Calculated properties

Calculations on Mg3In [I4/mmm] with r2SCAN yield a net magnetization of 0.00 μ_B/atom. With r²SCAN+rVV10, we obtain for Lu4RhI5 [C2/m] a width of the photon-energy interval showing hyperbolic behaviour of 0.67 eV, a CIE 1976 a,b chroma of 2, a L* colour parameter of 56, an a* value of -1, a b* of -1 and a flat-surface solar absorptance of 73 %. With PBEsol with the coupling to phonons, we obtain for LaCuSi3 [I4mm] a γ of 7.85 mJ/(mol K²). With linear response in r²SCAN, we obtain for NbSiAs [P4/nmm] an EPC constant λ calculated with r2SCAN of 0.16. With a learned potential, on a structure that the potential relaxed and DFT didn't, we obtain for LaRuC2 [Amm2] a V_MLIP (MLIP-relaxed geometry, not DFT-relaxed) of 14.95 Å³ per atom, a MLFF formation energy E_form of the MLFF-optimised structure without DFT re-optimisation of -0.187 eV per atom and a ML-potential decomposition energy (negative if stable, structure relaxed by the potential and not by DFT) of 56 meV atom⁻¹. Calculations on Hf3B2N2 [P-6m2] with r2SCAN yield a heat of formation of -1.50 eV per atom. Calculations on Pd4ZnAl3 [Im-3m] with PBEsol yield an atomic volume of 14.0 Å³ per atom. Calculations on Zn2P2Se6 [C2/m] with r²SCAN+rVV10 yield a conduction-band density of states effective mass of 0.24 m_e, an effective electron mass mn* in the direction of lowest mass of 0.16 m_e, an electron effective mass in the heaviest direction of 0.60 m_e, an energy of the next band above the CBM at the same k-point, relative to the CBM of 0.98 eV, a valence-band DOS effective mass of 1.32 m_e and a mh* along the lightest direction of 0.43 m_e. Calculations on normal spinel MgIn2S4 with r²SCAN+rVV10 (remark: without LO-TO splitting) yield a highest-frequency Γ mode without LO–TO splitting of 359 1/cm. With DD-r²SCANH with spin-orbit coupling, we obtain for NaAlSeS [Pna2_1] a calculated VBM–CBM gap of 5.12 eV. Calculations on Li2Y2S3 [R-3m] (wavelength: 633, thickness: 10) with PBEsol yield a smallest eigenvalue of the plasma frequency tensor of 0.60 eV, an energy width ΔE of the transparent range above the lowest plasmon resonance of 0.64 eV, a R(633 nm) of 35 %, a localised surface plasmon Q factor (−ε1/ε2) for 633 nm light of 0.00, a L* colour parameter of 76 and an a* value of -28. With r2SCAN, we obtain for CaAsS3 [P2_1/c] a density ρ of 2.98 g/cm3, a formation energy with respect to competing phases of 53 meV atom⁻¹ and an E_coh of 3.78 eV per atom. Calculations on BaPb2S3 [I4/mmm] with r²SCAN+rVV10 yield a calculated VBM–CBM gap of 1.43 eV. Calculations on MnFe2Pd [Fm-3m] with r2SCAN yield a heat of formation of 0.11 eV per atom. With an independent-particle absorption spectrum (r²SCAN+rVV10, shifted to HSE06's gap), we obtain for KN3 [C2/m] (gap: HSE06, wavelength: 589, thickness: 500) a calculated absorption onset relative to the band gap of 0.11 eV, a variation of the optical absorption onset with polarisation of 0.49 eV, an abs. coeff. (589 nm) of 0.00 per μm, a theoretical maximum solar cell efficiency for a film 500 nm thick of 0.0 %, a refractive index at a wavelength of 589 nm of 1.79 and a birefringence at 589 nm of 0.853. In the lab, KN3 (I4/mcm) shows a size of the birefringence of 0.14 (at 589 nm, approximate value). Calculations on NbFePt2 [P4/mmm] with r2SCAN yield an atomic volume of 15.1 Å³ per atom.